First-principles data

When the (11-20) face of Co3Ni2 (No. 166) (film 4.9 angstroms in thickness) is calculated with r²SCAN, the electron work function is 4.4 eV. We ran r²SCAN+SOC on the (110) face of Ge2SnTe4 (No. 12) (film 15.5 angstroms in thickness) and found that its electron work function is 4.9 eV. When the (110) face of Sc8PdCu2 (No. 12) (film 13.4 angstroms in thickness) is calculated with r²SCAN, the electron work function is 3.1 eV. We ran N12 on a (100)-cut slab of Y2RhSi2 (about 13 Å thick, orientation given in the ordered crystal's axes, with lanthanum in place of the outermost yttrium) and found that its electron work function is 2.5 eV. When the (100) face of Hf2MoZn2 (No. 65) (film 7.3 angstroms in thickness) is calculated with r²SCAN+SOC, the electron work function is 3.8 eV. When the (10-10) face of MgLaAg2 (No. 194) (film 8.3 angstroms in thickness) is calculated with PBEsol, the electron work function is 3.2 eV. We ran PBEsol on the (110) face of FeRhPd (No. 129) (film 5.7 angstroms in thickness) and found that its electron work function is 4.9 eV. When the (001) face of WNiSi (No. 62) (film 13.9 angstroms in thickness) is calculated with HSE06, the electron work function is 4.5 eV.